Crystal & Space group & Case & Functional & Mean nearest-neighbor separation [Å] & min. Cu–1NN distance [Å] & Longest Cu–neighbour distance in the first coordination sphere [Å] \\
\hline
Mo9PtNiCu & P4mm & +2.4% biaxial strain in the (001) plane, other dimensions held & GGA-PBEsol & 2.750 & 2.754 & 2.805 \\